At the GGA-PBEsol level, CaPd2As in Pnma shows a calculated band gap of 0.00 eV.
According to LDA, L12 ScGa3 in Pm-3m has a shear modulus of elasticity of 47 GPa and an elastic modulus (E) of 121 GPa.